Computed values

Ta5TiWCo5 (space group Cm) by EAM (force field) (remark: not the ground state) -> bulk modulus 155 GPa